| formula | space group | functional | density of states within about 0.2 eV of the Fermi energy [states/eV per atom] |
|---|---|---|---|
| PdGa2S4 | C2/m | HSE06 | 0.314 |